Calculations on the (110) surface plane of tetragonal barium molybdate (top layer O, then O, from the bulk band edges) with r2SCAN yield an electron affinity (EA) of 2.94 eV.
Calculations on the (110) surface plane of Ga2MgTeO6 (space group C2/c, No. 15) (top layer O, then Ga and O, from the bulk band edges) with HSE06 yield an electron affinity (EA) of 3.63 eV.